## Eu3Si2As4 (P21/c), 151Eu Mössbauer spectrum
r²SCAN+rVV10 results
mean isomer shift against EuF3: -9.7 mm/s

## Eu3In2P4 (Pnnm), 151Eu Mössbauer spectrum
r²SCAN+rVV10 results
mean isomer shift against EuF3: -9.6 mm/s

## β′-europium molybdate, Eu-151 Moessbauer spectrometry
r2SCAN results
mean isomer shift against EuF3: 1.6 mm/s

## Eu3O4Br (Cmcm), 151Eu Mössbauer spectrum
r2SCAN results
mean isomer shift against EuF3: 1.4 mm/s